Calculated properties

Pd2Si [P-62m, #189], Sc dissolved, Δμi ≤ 0 and vacancy E_f ≥ 0 as the only bounds on the rich limits, no limits from other compounds by optB86b-vdW on r²SCAN geometries (remark: the same calculation in r2SCAN missed its lab check) -> activation energy for Pd-vacancy-mediated diffusion at equilibrium under Pd-rich conditions, referenced to the most stable site 4.23 eV, activation energy for Pd-vacancy-mediated diffusion at equilibrium under Si-rich conditions, referenced to the most stable site 1.76 eV
Ti3SiC2 [P63/mmc, #194], point defect Zn_C by r²SCAN (remark: not checked against measurements) -> solution energy of Zn relative to bulk Zn and diamond 5.09 eV
AlN(10-10) fully covered with Al-NH2 and N-H groups (one NH2 per top Al, one H per top N), N atom (in CH6AlN2; bonded to 2 H and N; accepting an H bond from N) of the adsorbed product of the step N-AlMe2* + N2H4 → N-AlMe(NHNH2)* + CH4 (earlier: AlMe3 monomer binds at N-H and loses Me as CH4), adsorbate coverage of 1.08 per nm² by HSE06 ΔSCF on r²SCAN+rVV10 geometries (remark: not checked against measurements; the product may have lower forms) -> N 1s BE shift (reference: N attached to N and 2 H in N2H4 vapor) -1.86 eV
thermal atomic layer deposition of Ru on Ru(0001) from RuH2(PF3)4 and HCOOH, with RuH2(PF3)4 dosed first, doses: 10 Pa for 2 s then 100 Pa for 10 s, with 5 s purges by a mean-field microkinetic model on rev-vdW-DF2 (worse than guessing on published processes) (remark: this model missed its lab check; unlimited, CVD-like growth from an endless supply of gas) -> net Ru GPC at 100 °C 0.33 atoms/nm², net Ru GPC at 300 °C 0.42 atoms/nm², net Ru GPC at 400 °C 0.80 atoms/nm²